Computed values

Task: estimate the GAM result for the (11-20) surface plane of trigonal CoFe4Mn in No. 156 (7.3 Å film) (remark: doubtful).
Answer: work function Φ 3.81 eV

Task: estimate the hybrid DFT (HSE06) result for the (110) surface plane of tetragonal CaPt2Y in No. 123 (7.3 Å film).
Answer: work function Φ 3.31 eV